{"compound": "Sn4BiSb", "space_group": "Pmmm", "method": "r2SCAN+rVV10", "formation energy [eV per atom]": 0.11}